Relaxed structures from a DFT study of these cases:
- MoO2Cl2 adsorbed on a full inhibitor layer of (dimethylamino)trimethylsilane (bound by SiMe3(NMe2) → SiC5H14N* + ½ H2; 2.0 per nm²) on bare tetragonal W2N(001), of the β-Mo2N type
- the reaction MoO2Cl2 → MoO2Cl* + Cl* at a full inhibitor layer of (dimethylamino)trimethylsilane (bound by SiMe3(NMe2) → SiC5H14N* + ½ H2; 2.0 per nm²) on bare tetragonal W2N(001), of the β-Mo2N type
- MoO2Cl2 adsorbed on a full inhibitor layer of (dimethylamino)trimethylsilane (bound by SiMe3(NMe2) → SiC5H14N* + ½ H2; 2.0 per nm²), less one molecule per cell, on bare tetragonal W2N(001), of the β-Mo2N type
- the reaction MoO2Cl2 → MoO2Cl* + Cl* at a full inhibitor layer of (dimethylamino)trimethylsilane (bound by SiMe3(NMe2) → SiC5H14N* + ½ H2; 2.0 per nm²), less one molecule per cell, on bare tetragonal W2N(001), of the β-Mo2N type

They can include metastable forms and reference structures, such as a clean host or a free molecule. Learned potentials proposed many of the starting structures, and made any amorphous part.

A slab (C10Cl2H28MoN34O2Si2W64, net moment 0.1 μB), relaxed in r2SCAN+rVV10 with the first 48 atoms held:
143
Lattice="12.1025 0 0 0 12.1025 0 0 0 25" pbc="T T F"
W 3.026 0 6
W 9.077 0 6
W 0 3.026 6
W 6.051 3.026 6
W 3.026 6.051 6
W 9.077 6.051 6
W 0 9.077 6
W 6.051 9.077 6
N 4.538 1.513 6.143
N 10.59 1.513 6.143
N 1.513 4.538 6.143
N 7.564 4.538 6.143
N 4.538 7.564 6.143
N 10.59 7.564 6.143
N 1.513 10.59 6.143
N 7.564 10.59 6.143
W 0 0 6.286
W 6.051 0 6.286
W 3.026 3.026 6.286
W 9.077 3.026 6.286
W 0 6.051 6.286
W 6.051 6.051 6.286
W 3.026 9.077 6.286
W 9.077 9.077 6.286
W 1.513 1.513 7.96
W 7.564 1.513 7.96
W 4.538 4.538 7.96
W 10.59 4.538 7.96
W 1.513 7.564 7.96
W 7.564 7.564 7.96
W 4.538 10.59 7.96
W 10.59 10.59 7.96
N 3.026 0 8.103
N 9.077 0 8.103
N 0 3.026 8.103
N 6.051 3.026 8.103
N 3.026 6.051 8.103
N 9.077 6.051 8.103
N 0 9.077 8.103
N 6.051 9.077 8.103
W 4.538 1.513 8.246
W 10.59 1.513 8.246
W 1.513 4.538 8.246
W 7.564 4.538 8.246
W 4.538 7.564 8.246
W 10.59 7.564 8.246
W 1.513 10.59 8.246
W 7.564 10.59 8.246
W 6.053 0.023 9.942
W 9.106 9.07 9.931
N 4.544 4.563 10.044
W 6.041 6.044 10.035
N 1.526 7.551 10.022
N 7.579 7.566 10.046
N 10.575 10.584 10.031
N 1.518 1.513 10.072
N 7.546 1.499 10.056
W 3.045 3.072 10.144
N 10.589 4.53 10.066
W 0.038 6.057 10.086
N 4.538 10.608 10.074
W 12.077 12.058 10.148
W 9.057 3.007 10.161
W 2.987 9.075 10.193
W 9.154 0.104 10.334
W 12.089 3.021 10.321
W 9.03 6.025 10.316
W 6.029 9.058 10.29
W 3.01 12.056 10.35
W 6.045 3.023 10.36
W 3.006 6.048 10.39
W 0.061 9.105 10.356
W 4.563 1.436 11.904
W 1.443 4.538 11.942
W 10.572 7.538 11.864
N 6.073 0.038 12.043
W 10.624 1.546 11.979
W 7.529 4.587 11.976
N 9.143 9.053 12.024
W 7.532 10.541 11.985
W 1.529 1.523 12.056
W 4.427 4.393 12.144
W 10.541 4.576 12.054
N 6.028 6 12.148
W 4.603 7.542 12.108
W 10.638 10.618 12.085
W 1.513 10.661 12.103
W 7.665 1.619 12.153
N 12.098 6.042 12.246
W 1.411 7.659 12.185
W 7.473 7.654 12.179
W 4.573 10.406 12.189
N 12.093 0.066 12.307
N 2.961 2.957 12.331
N 9.134 3.095 12.362
N 2.968 9.065 12.373
H 7.62 5.417 13.976
Mo 6.58 9.511 13.985
H 10.089 10.779 13.957
O 7.552 7.814 14.071
O 4.96 10.462 14.077
C 4.614 7.243 14.311
C 0.902 7.86 14.314
N 4.219 4.367 14.416
H 2.463 5.58 14.399
Cl 7.665 1.389 14.508
H 2.171 3.819 14.48
H 9.873 9.077 14.498
N 1.28 10.808 14.509
H 11.842 0.187 14.647
H 3.853 2.292 14.613
H 0.191 7.066 14.593
H 3.554 7.241 14.594
C 10.54 9.937 14.601
H 1.403 0.81 14.666
H 5.569 2.734 14.693
C 2.815 4.639 14.824
C 7.065 5.063 14.872
H 5.01 8.065 14.934
C 4.567 3.037 14.982
H 7.141 3.979 14.978
H 1.77 7.695 14.972
Si 0.203 9.433 14.989
H 3.028 9.688 14.951
H 3.241 11.431 14.974
C 0.746 12.095 15.005
Si 5.304 5.698 15.075
C 2.56 10.625 15.234
H 10.199 10.424 15.526
H 7.679 5.506 15.662
H 2.723 4.684 15.915
Cl 7.486 10.278 15.996
H 0.75 0.008 16.1
H 4.499 3.048 16.076
H 2.39 10.643 16.315
C 5.068 5.781 16.932
C 0.184 9.319 16.867
H 11.481 8.631 17.144
H 4.053 6.052 17.226
H 5.728 6.571 17.303
H 1.11 8.916 17.28
H 5.349 4.86 17.449
H 12.07 10.268 17.362

A slab (C10Cl2H28MoN34O2Si2W64, net moment 0.1 μB), relaxed in r2SCAN+rVV10 with the first 48 atoms held:
143
Lattice="12.1025 0 0 0 12.1025 0 0 0 25" pbc="T T F"
W 3.026 0 6
W 9.077 0 6
W 0 3.026 6
W 6.051 3.026 6
W 3.026 6.051 6
W 9.077 6.051 6
W 0 9.077 6
W 6.051 9.077 6
N 4.538 1.513 6.143
N 10.59 1.513 6.143
N 1.513 4.538 6.143
N 7.564 4.538 6.143
N 4.538 7.564 6.143
N 10.59 7.564 6.143
N 1.513 10.59 6.143
N 7.564 10.59 6.143
W 0 0 6.286
W 6.051 0 6.286
W 3.026 3.026 6.286
W 9.077 3.026 6.286
W 0 6.051 6.286
W 6.051 6.051 6.286
W 3.026 9.077 6.286
W 9.077 9.077 6.286
W 1.513 1.513 7.96
W 7.564 1.513 7.96
W 4.538 4.538 7.96
W 10.59 4.538 7.96
W 1.513 7.564 7.96
W 7.564 7.564 7.96
W 4.538 10.59 7.96
W 10.59 10.59 7.96
N 3.026 0 8.103
N 9.077 0 8.103
N 0 3.026 8.103
N 6.051 3.026 8.103
N 3.026 6.051 8.103
N 9.077 6.051 8.103
N 0 9.077 8.103
N 6.051 9.077 8.103
W 4.538 1.513 8.246
W 10.59 1.513 8.246
W 1.513 4.538 8.246
W 7.564 4.538 8.246
W 4.538 7.564 8.246
W 10.59 7.564 8.246
W 1.513 10.59 8.246
W 7.564 10.59 8.246
N 4.541 4.55 10.032
W 6.034 6.035 10.048
W 0.033 6.066 10.01
N 1.515 7.555 10.027
W 9.079 9.087 10.004
N 10.589 10.575 10.047
W 6.053 0.01 10.136
N 1.519 1.504 10.062
N 7.568 1.528 10.08
W 3.069 3.047 10.134
N 10.618 4.552 10.088
N 7.554 7.569 10.058
N 4.531 10.588 10.061
W 12.095 12.054 10.143
W 9.086 3.047 10.159
W 2.988 9.057 10.155
W 3.025 0 10.328
W 0.002 3.03 10.32
W 6.009 3.009 10.346
W 9.017 5.996 10.274
W 6.037 9.072 10.346
W 9.085 12.097 10.33
W 3.022 6.067 10.381
W 0.064 9.115 10.361
W 4.558 1.477 11.945
W 10.597 1.509 11.947
W 1.455 4.561 11.937
W 10.568 7.478 11.941
W 7.575 10.593 11.927
W 1.486 1.576 12.045
W 7.599 4.618 11.998
W 4.594 7.537 12.049
W 1.565 10.678 12.044
W 7.541 1.471 12.073
W 4.424 4.482 12.14
N 0.038 6.033 12.116
N 9.07 9.131 12.115
W 4.58 10.61 12.051
W 10.613 10.658 12.101
W 10.377 4.473 12.155
N 6.033 6.005 12.174
W 7.682 7.471 12.206
W 1.528 7.733 12.17
N 0.021 0.06 12.308
N 3.013 2.958 12.306
N 3.082 9.137 12.317
N 8.999 2.912 12.351
N 6.052 12.088 12.399
O 10.574 7.49 13.905
Mo 9.2 6.321 14.133
O 7.719 7.55 14.107
H 10.349 9.471 14.117
H 1.968 4.04 14.158
H 10.915 11.232 14.18
H 2.347 5.806 14.32
C 4.743 7.444 14.25
C 1.187 7.961 14.323
N 4.043 4.529 14.401
N 1.702 10.867 14.407
H 1.98 0.858 14.468
H 7.213 4.927 14.476
H 3.75 11.394 14.456
Cl 10.625 4.351 14.605
H 5.557 8.113 14.559
H 3.433 9.646 14.623
C 10.949 10.222 14.645
H 0.296 0.349 14.715
H 3.673 2.462 14.653
C 2.608 4.803 14.654
H 0.493 7.189 14.676
H 3.829 7.858 14.682
H 5.379 2.926 14.781
C 1.328 0.094 14.932
H 2.116 7.811 14.892
C 3.08 10.635 14.896
C 4.363 3.222 15.032
Si 0.569 9.554 15.033
Si 5.011 5.887 15.201
C 6.716 5.176 15.445
H 10.378 10.386 15.564
H 2.364 4.714 15.718
H 1.49 0.145 16.014
H 6.704 4.254 16.03
H 7.306 5.899 16.011
H 3.132 10.744 15.986
H 4.252 3.272 16.121
Cl 9.447 6.82 16.525
C 4.322 6.095 16.935
H 3.321 6.532 16.945
C 0.693 9.518 16.9
H 12.079 8.766 17.247
H 1.68 9.214 17.255
H 0.425 10.463 17.379
H 4.302 5.175 17.524
H 4.985 6.79 17.459

A slab (C10Cl2H28MoN34O2Si2W64, net moment 0.1 μB), relaxed in r2SCAN+rVV10 with the first 48 atoms held:
143
Lattice="12.1025 0 0 0 12.1025 0 0 0 25" pbc="T T F"
W 3.026 0 6
W 9.077 0 6
W 0 3.026 6
W 6.051 3.026 6
W 3.026 6.051 6
W 9.077 6.051 6
W 0 9.077 6
W 6.051 9.077 6
N 4.538 1.513 6.143
N 10.59 1.513 6.143
N 1.513 4.538 6.143
N 7.564 4.538 6.143
N 4.538 7.564 6.143
N 10.59 7.564 6.143
N 1.513 10.59 6.143
N 7.564 10.59 6.143
W 0 0 6.286
W 6.051 0 6.286
W 3.026 3.026 6.286
W 9.077 3.026 6.286
W 0 6.051 6.286
W 6.051 6.051 6.286
W 3.026 9.077 6.286
W 9.077 9.077 6.286
W 1.513 1.513 7.96
W 7.564 1.513 7.96
W 4.538 4.538 7.96
W 10.59 4.538 7.96
W 1.513 7.564 7.96
W 7.564 7.564 7.96
W 4.538 10.59 7.96
W 10.59 10.59 7.96
N 3.026 0 8.103
N 9.077 0 8.103
N 0 3.026 8.103
N 6.051 3.026 8.103
N 3.026 6.051 8.103
N 9.077 6.051 8.103
N 0 9.077 8.103
N 6.051 9.077 8.103
W 4.538 1.513 8.246
W 10.59 1.513 8.246
W 1.513 4.538 8.246
W 7.564 4.538 8.246
W 4.538 7.564 8.246
W 10.59 7.564 8.246
W 1.513 10.59 8.246
W 7.564 10.59 8.246
N 4.54 4.549 10.032
W 6.032 6.034 10.048
W 0.03 6.065 10.009
N 1.513 7.554 10.027
W 9.079 9.092 10.015
N 10.589 10.578 10.042
W 6.052 0.009 10.137
N 1.519 1.504 10.062
N 7.566 1.526 10.08
W 3.066 3.047 10.133
N 10.616 4.551 10.087
N 7.554 7.57 10.058
N 4.53 10.587 10.062
W 12.094 12.058 10.139
W 9.083 3.046 10.159
W 2.988 9.058 10.155
W 3.027 0.003 10.329
W 0 3.03 10.32
W 6.008 3.008 10.345
W 9.016 5.999 10.274
W 6.04 9.074 10.348
W 9.083 12.097 10.331
W 3.02 6.066 10.38
W 0.062 9.113 10.36
W 4.554 1.476 11.947
W 10.595 1.507 11.949
W 1.453 4.559 11.936
W 10.566 7.478 11.947
W 7.572 10.59 11.93
W 1.483 1.575 12.045
W 7.598 4.617 11.999
W 4.591 7.534 12.05
W 1.558 10.675 12.043
W 7.539 1.474 12.073
W 4.423 4.483 12.139
N 0.035 6.033 12.113
N 9.069 9.132 12.131
W 4.581 10.611 12.052
W 10.615 10.653 12.1
W 10.376 4.469 12.153
N 6.031 6.005 12.175
W 7.68 7.47 12.208
W 1.529 7.736 12.17
N 0.02 0.059 12.3
N 8.998 2.912 12.35
N 3.013 2.959 12.303
N 3.082 9.141 12.317
N 6.052 12.09 12.399
O 10.572 7.477 13.909
H 1.959 4.047 14.148
Mo 9.197 6.311 14.133
O 7.719 7.543 14.11
H 10.815 11.174 14.101
H 2.344 5.812 14.315
C 4.738 7.444 14.251
C 1.18 7.961 14.318
H 10.249 9.427 14.333
N 4.036 4.53 14.399
N 1.68 10.868 14.403
H 1.93 0.864 14.462
H 7.205 4.925 14.477
H 3.722 11.412 14.465
Cl 10.63 4.344 14.602
C 2.6 4.807 14.646
H 5.556 8.11 14.558
H 3.419 9.662 14.628
H 0.251 0.329 14.705
H 3.658 2.464 14.653
H 0.496 7.182 14.675
H 3.827 7.862 14.682
C 10.919 10.215 14.68
H 5.365 2.922 14.783
C 1.287 0.091 14.924
H 2.111 7.826 14.887
C 3.057 10.647 14.901
C 4.349 3.222 15.032
Si 0.552 9.55 15.027
Si 5.004 5.886 15.202
C 6.707 5.17 15.446
H 10.47 10.551 15.622
H 2.351 4.717 15.709
H 1.448 0.146 16.006
H 6.692 4.246 16.026
H 7.298 5.89 16.016
H 3.1 10.754 15.991
H 4.237 3.274 16.121
Cl 9.444 6.797 16.528
C 4.314 6.092 16.936
H 3.309 6.519 16.945
C 0.691 9.508 16.894
H 12.046 8.789 17.248
H 1.666 9.159 17.24
H 0.472 10.464 17.376
H 4.303 5.173 17.527
H 4.97 6.795 17.457

A slab (C10H28N34Si2W64, net moment 0.4 μB), relaxed in r2SCAN+rVV10 with the first 48 atoms held:
138
Lattice="12.1025 0 0 0 12.1025 0 0 0 25" pbc="T T F"
W 3.026 0 6
W 9.077 0 6
W 0 3.026 6
W 6.051 3.026 6
W 3.026 6.051 6
W 9.077 6.051 6
W 0 9.077 6
W 6.051 9.077 6
N 4.538 1.513 6.143
N 10.59 1.513 6.143
N 1.513 4.538 6.143
N 7.564 4.538 6.143
N 4.538 7.564 6.143
N 10.59 7.564 6.143
N 1.513 10.59 6.143
N 7.564 10.59 6.143
W 0 0 6.286
W 6.051 0 6.286
W 3.026 3.026 6.286
W 9.077 3.026 6.286
W 0 6.051 6.286
W 6.051 6.051 6.286
W 3.026 9.077 6.286
W 9.077 9.077 6.286
W 1.513 1.513 7.96
W 7.564 1.513 7.96
W 4.538 4.538 7.96
W 10.59 4.538 7.96
W 1.513 7.564 7.96
W 7.564 7.564 7.96
W 4.538 10.59 7.96
W 10.59 10.59 7.96
N 3.026 0 8.103
N 9.077 0 8.103
N 0 3.026 8.103
N 6.051 3.026 8.103
N 3.026 6.051 8.103
N 9.077 6.051 8.103
N 0 9.077 8.103
N 6.051 9.077 8.103
W 4.538 1.513 8.246
W 10.59 1.513 8.246
W 1.513 4.538 8.246
W 7.564 4.538 8.246
W 4.538 7.564 8.246
W 10.59 7.564 8.246
W 1.513 10.59 8.246
W 7.564 10.59 8.246
N 4.526 4.544 10.04
N 1.525 7.554 10.028
N 1.517 1.514 10.055
N 7.556 1.51 10.085
W 3.037 3.039 10.132
W 9.08 3.018 10.147
N 10.597 4.546 10.074
W 6.029 6.033 10.125
W 0.039 6.079 10.122
N 7.557 7.57 10.064
W 2.994 9.047 10.134
W 9.083 9.089 10.137
N 4.529 10.574 10.063
N 10.598 10.593 10.064
W 0.01 12.091 10.116
W 6.055 12.095 10.142
W 3.027 0.005 10.327
W 12.094 3.032 10.324
W 9.073 6.044 10.317
W 6.052 9.083 10.345
W 9.076 12.095 10.348
W 6.044 3.049 10.354
W 3.032 6.069 10.406
W 0.019 9.074 10.363
W 4.541 1.499 11.952
W 10.602 1.501 11.975
W 1.464 4.52 11.966
W 7.573 4.545 11.968
W 10.556 7.505 11.951
W 1.544 10.641 12.032
W 7.561 10.594 11.979
W 7.571 1.524 12.084
W 1.496 1.556 12.055
W 10.538 4.498 12.077
W 4.582 7.578 12.067
W 7.613 7.561 12.058
W 10.548 10.54 12.092
W 4.557 10.669 12.063
W 4.528 4.532 12.153
W 1.417 7.632 12.188
N 12.082 0.006 12.267
N 3.036 3.013 12.298
N 6.096 6.027 12.27
N 12.08 6.024 12.283
N 3.045 9.093 12.271
N 6.08 0.021 12.378
N 9.072 3.005 12.374
N 9.062 9.055 12.355
H 10.717 10.863 14.223
C 4.727 7.526 14.284
H 3.714 11.405 14.347
H 7.385 4.866 14.439
C 1.103 7.839 14.368
N 1.689 10.81 14.387
H 1.888 0.809 14.451
H 2.358 3.818 14.451
N 4.354 4.548 14.456
H 2.507 5.598 14.465
H 5.421 8.315 14.612
H 10.317 9.149 14.626
H 3.457 9.646 14.589
H 0.218 0.231 14.661
H 4.27 2.445 14.667
H 0.284 7.16 14.657
H 3.755 7.793 14.709
H 5.899 3.125 14.773
C 3.088 10.636 14.839
C 1.256 0.022 14.904
C 2.924 4.666 14.852
C 10.954 9.996 14.891
H 1.967 7.502 14.958
C 4.86 3.287 15.051
H 7.683 6.458 15.114
Si 0.651 9.471 15.082
C 7.06 5.565 15.223
Si 5.236 5.999 15.167
H 10.579 10.385 15.845
H 2.815 4.648 15.942
H 3.175 10.791 15.922
H 1.4 0.081 15.99
H 4.763 3.3 16.145
H 7.315 5.096 16.179
C 0.965 9.463 16.94
C 4.717 6.123 16.973
H 3.694 6.483 17.094
H 1.974 9.124 17.186
H 5.373 6.86 17.447
H 0.271 8.748 17.392
H 0.796 10.426 17.428
H 4.826 5.193 17.538
